formula & functional & remark & mass density [g cm⁻³] & Young's modulus [GPa] & average cation coordination number & avg. bond length [Å] & formation energy per atom (E$_{form}$) [eV/atom] \\
\hline
glassy Si$_{27.8}$Al$_{11.4}$O$_{37.1}$N$_{23.7}$ & r2SCAN+rVV10 & a learned potential made the glass & 2.838 & 153 & 4.10 & 1.727 & -2.20 \\